{"compound": "orthorhombic vanadium antimonide (VSb)", "space_group": "Cmcm", "method": "PBEsol", "largest atomic moment [μB]": 1.66, "magnetisation [T]": 0.00, "size of the spin polarisation at Fermi level [%]": 0.0, "lead of parallel spins over the best other order [meV per magnetic atom]": -92}
{"compound": "MgNi2F6", "space_group": "P42/mnm", "method": "r2SCAN+rVV10", "largest atomic moment [μB]": 1.71, "magnetisation [T]": 0.00, "lead of parallel spins over the best other order [meV per magnetic atom]": -14}
{"compound": "monoclinic copper molybdenum chloride (Cu3Mo2Cl9)", "space_group": "Cm", "method": "r2SCAN", "largest atomic moment [μB]": 1.70, "magnetisation [T]": 0.00}
{"compound": "tetragonal BaKLaO5V", "space_group": "P4/n", "method": "r2SCAN", "largest atomic moment [μB]": 0.70, "magnetisation [T]": 0.00, "lead of parallel spins over the best other order [meV per magnetic atom]": -1}